[PBEsol on HSE06 geometries] SiO₂/Si₀.₇₅Ge₀.₂₅(001) system with the in-plane lattice parameter fixed to that of Si, interstitial H (charge +1; 8.1 Å into the Si0.75Ge0.25 from the interface; nearest its centre are H at 0.0 Å, Si at 1.6 Å and Ge at 1.7 Å) in a stack (remark: atoms' shifts narrowly missed their lab check; one small model of the interface; the alloy is an ordered stand-in): initial-state Si 2p XPS shift produced by the defect at a single atomic site 1.6 Å from its center = 0.73 eV, initial-state Ge 2p XPS shift produced by the defect at a single atomic site 1.7 Å from its center = 0.89 eV, initial-state Si 2p XPS shift produced by the defect at a single atomic site 2.9 Å from its center = 0.30 eV, initial-state Ge 2p XPS shift produced by the defect at a single atomic site 3.0 Å from its center = 0.39 eV, change in Si 2p binding energy on introducing the defect (initial-state model, 2-atom average at 3.1 Å from the defect centre) = 0.35 eV, initial-state Si 2p XPS shift produced by the defect at a single atomic site 3.2 Å from its center = 0.35 eV
[r2SCAN with semicore states] amorphous In-Ga-O with In:Ga = 3:1, O atom (bonded to 3 In and 1 Ga at 1.90 to 2.39 Å), defect-free quenched configuration #8 (remark: such values missed their lab check; a learned potential made the glass): nuclear quadrupole coupling constant C_Q of ¹⁷O = 2.43 MHz